DFT results

Task: estimate the DD-r²SCANH with spin-orbit coupling result for Cu2GaAlSe4 [I-4].
Answer: Eg^dir − Eg (DD-r2SCANH) 0.00 eV

Q: What does r²SCAN+rVV10 give for CuScO2(11-22) deposited on GaAs(110), fit 2?
A: The interface separation energy is 1.04 J/m², the minimum distance across the interface d_min is 1.87 angstrom and the interface dipole is -0.319 eV.